First-principles data

With r2SCAN+rVV10, we obtain for a surface Zn atom (bonded to 3 O, and to C of the adsorbate; 0.2 Å above the adsorbate-free surface's top heavy atom) beside the adsorbed product of the step AlMe3 → AlMe2* + Me* on ZnO(10-10) (wurtzite, clean surface) (adsorbed at an areal density of 0.75/nm²) (remark: the product may have lower forms) a smallest bond length d(Zn–O) of 2.01 Å, a Zn-O bond length (max) of 2.16 Å and a Zn–C bond length to the adsorbate of 1.97 Å.